First-principles data

* Bi2BaO4 in R-3m: rMGGAC electron band mass 1.63 m_e
* Ga3InAsSb3 in Cm, at 6 GPa: PET-MAD-S 1.6 (machine-learned potential) volume 21.5 Å^3/atom